First-principles data

Ce8CN3Cl4 (R-3m, rhombohedral); r²SCAN; mean atoms-in-molecules (AIM) charge on Ce: 1.38 e; mean atoms-in-molecules (AIM) charge on C: -2.04 e; mean atoms-in-molecules (AIM) charge on N: -1.83 e; mean atoms-in-molecules (AIM) charge on Cl: -0.88 e
Sb2Te3 (P-3m1); r²SCAN+rVV10; mean atoms-in-molecules (AIM) charge on Sb: 0.61 e; mean atoms-in-molecules (AIM) charge on Te: -0.41 e
calcium zinc rhodium oxide Ca2ZnRhO6 (P2_1/c, monoclinic); r²SCAN; mean atoms-in-molecules (AIM) charge on Ca: 1.61 e; mean atoms-in-molecules (AIM) charge on Zn: 1.42 e; mean atoms-in-molecules (AIM) charge on Rh: 1.96 e; mean atoms-in-molecules (AIM) charge on O: -1.10 e
Ca-Au-In compound Ca2Au6In (P-3m1, trigonal); r²SCAN; mean atoms-in-molecules (AIM) charge on Ca: 1.49 e; mean atoms-in-molecules (AIM) charge on Au: -0.60 e; mean atoms-in-molecules (AIM) charge on In: 0.65 e
SnGe3Cl8 (P1); r²SCAN+rVV10; mean atoms-in-molecules (AIM) charge on Sn: 1.34 e; mean atoms-in-molecules (AIM) charge on Ge: 1.17 e; mean atoms-in-molecules (AIM) charge on Cl: -0.61 e
RbBrCl (I4/mmm); r²SCAN+rVV10; mean atoms-in-molecules (AIM) charge on Rb: 0.86 e; mean atoms-in-molecules (AIM) charge on Br: -0.15 e; mean atoms-in-molecules (AIM) charge on Cl: -0.71 e
Co5V2O8(OH)4 (C2/m, monoclinic); r²SCAN+U; mean atoms-in-molecules (AIM) charge on Co: 1.45 e; mean atoms-in-molecules (AIM) charge on V: 2.28 e; mean atoms-in-molecules (AIM) charge on O: -1.18 e; mean atoms-in-molecules (AIM) charge on H: 0.60 e
La-Sn-Bi compound La3Sn4Bi (I4/mcm, tetragonal); r²SCAN; mean atoms-in-molecules (AIM) charge on La: 1.42 e; mean atoms-in-molecules (AIM) charge on Sn: -0.72 e; mean atoms-in-molecules (AIM) charge on Bi: -1.37 e
YGaI (P-3m1); r²SCAN+rVV10; mean atoms-in-molecules (AIM) charge on Y: 1.71 e; mean atoms-in-molecules (AIM) charge on Ga: -0.99 e; mean atoms-in-molecules (AIM) charge on I: -0.72 e
Ca-Ni-Al compound CaNi2Al8 (Pbam, orthorhombic); r²SCAN; mean atoms-in-molecules (AIM) charge on Ca: 1.27 e; mean atoms-in-molecules (AIM) charge on Ni: -4.03 e; mean atoms-in-molecules (AIM) charge on Al: 0.85 e
CsGe2SbCl8 (P-1); r²SCAN+rVV10; mean atoms-in-molecules (AIM) charge on Cs: 0.89 e; mean atoms-in-molecules (AIM) charge on Ge: 1.15 e; mean atoms-in-molecules (AIM) charge on Sb: 1.69 e; mean atoms-in-molecules (AIM) charge on Cl: -0.61 e
Y2Ni2GaAl (Pm); r²SCAN; mean atoms-in-molecules (AIM) charge on Y: 1.57 e; mean atoms-in-molecules (AIM) charge on Ni: -1.60 e; mean atoms-in-molecules (AIM) charge on Ga: -0.56 e; mean atoms-in-molecules (AIM) charge on Al: 0.64 e